Computed values

| Crystal | Symmetry | System | Method | Remark | Surface energy [J m-2] | expt. |
|---|---|---|---|---|---|---|
| clinopyroxene MgGeO3 | C2/c | (001) surface, 10.3 Å film | rigid-ion Morse (force field) | - | 1.56 | - |
| AlGaO3 | R3m, rhombohedral | (11-20) slab, 10.8 Å thick film | PBEsol | - | 1.53 | - |
| AlScY2N4 | R-3m, rhombohedral | (11-20) slab, 6.6 Å thick film | PBE | - | 1.68 | - |
| NaAgO | F-43m | (110) surface, 10.1 Å film | RPBE | doubtful: it includes the strain energy of another functional's geometry | 0.22 | - |
| Cd2SeTe | P3m1, trigonal | (11-20) slab, 13.3 Å thick film | PBEsol | - | 0.23 | - |
| NiRu2 | P-3m1, trigonal | (11-20) slab, 3.9 Å thick film | PBEsol | - | 2.93 | - |
| M-TaYO4 | C2/c, monoclinic | (010) slab, 16.6 Å thick film | PBE | - | 1.24 | - |
| cubic BaCl2 | - | (111) slab, 8.5 Å thick film | r²SCAN | - | 0.22 | - |
| niccolite (NiAs) | - | (11-20) slab, 11.0 Å thick film | PBE | - | 0.89 | - |
| Si2C | C2221, orthorhombic | (010) slab, 11.0 Å thick film | PBEsol | doubtful: it includes the strain energy of another functional's geometry | 1.61 | - |
| rock-salt ZrC | Fm-3m | (001) surface, 9.4 Å film | LDA | doubtful: it includes the strain energy of another functional's geometry | 2.06 | ZrC (Fm-3m): mean surface energy 0.9 J/m² |
| ThSiO4 | I41/amd | (110) surface, 7.6 Å film | SevenNet-0 (machine-learned potential) | - | 1.10 | - |